Simulation summary

BeB2CN4 in Pmn2_1, temperature: 900
functional: DFT-HSE06
lattice thermal conductivity along c at 900 K by the Boltzmann equation in HSE06: 115.49 W/(m K)